Simulation summary

When the (001) surface of Ta2V2C3 [C2/m] (14.9 Å film) is calculated with r²SCAN+SOC (remark: doubtful: it includes the strain energy of another functional's geometry), the surface formation energy is 2.4 J/m2.

When a (0 1 0)-oriented BiSO₃F surface [P2₁/m] (7.1 Å film) is calculated with LDA (remark: doubtful: it includes the strain energy of another functional's geometry), the surface formation energy is 0.4 J/m2.

We ran PBEsol on a (112̄0)-oriented BaHfAu₂Ga₂ surface [P6̄m2] (6.7 Å film) and found that its surface formation energy is 1.3 J/m2.

We ran r²SCAN on a (1 0 1)-oriented HfMo₂Ga₂ surface [P4/mbm] (10.6 Å film) and found that its surface formation energy is 2.4 J/m2.

When a (1 1 0)-oriented Heusler MnFe₂Al surface [Fm3̄m] (7.9 Å film) is calculated with vdW-DF-cx (remark: not the ground state; doubtful: it includes the strain energy of another functional's geometry), the surface formation energy is 3.2 J/m2.

We ran r²SCAN+D3(BJ)-ATM on a (1 1 0)-oriented La₃CuO₆ surface [P2/m] (6.3 Å film) and found that its surface formation energy is 0.9 J/m2.

We ran HSE06 on a (112̄0)-oriented AgMnSe₂ surface [R3m] (7.3 Å film) (remark: not the ground state; doubtful: it includes the strain energy of another functional's geometry) and found that its surface formation energy is 0.3 J/m2.

When a (0 1 0)-oriented Au₃GeSb surface [P1̄] (12.4 Å film) is calculated with PBEsol+D3(BJ) (remark: doubtful: it includes the strain energy of another functional's geometry), the surface formation energy is 1.2 J/m2.

We ran HSE12s on a (112̄0)-oriented BaSrNCl surface [R3m] (15.7 Å film) (remark: doubtful: it includes the strain energy of another functional's geometry) and found that its surface formation energy is 0.6 J/m2.

We ran HSE06 on a (1 0 0)-oriented B₂NP surface [Pmn2₁] (12.9 Å film) and found that its surface formation energy is -0.1 J/m2.

We ran r²SCAN+D3(BJ) on a (1 0 0)-oriented V₅Sn surface [Cmmm] (6.5 Å film) and found that its surface formation energy is 2.8 J/m2.

When the (10-10) surface of RaSr2S3 [P-3m1] (11.3 Å film) is calculated with HSE06, the surface formation energy is 1.1 J/m2.

We ran PET-OMAD-S (machine-learned potential) on the (101) surface of Mg5Pt3 [I4/mcm] (11.7 Å film) and found that its surface formation energy is 1.2 J/m2.

When a (1 0 0)-oriented Sr₂Cu₂CoO₂S₂ surface [I4/mmm] (5.7 Å film) is calculated with r²SCAN, the surface formation energy is 0.8 J/m2.

We ran SG4 on a (112̄0)-oriented Sr₂PdAl surface [R3m] (17.4 Å film) (remark: doubtful: it includes the strain energy of another functional's geometry) and found that its surface formation energy is 0.7 J/m2.

When the (001) surface of Ti2GeO6 [P42/mnm] (8.8 Å film) is calculated with PBEsol, the surface formation energy is 1.8 J/m2.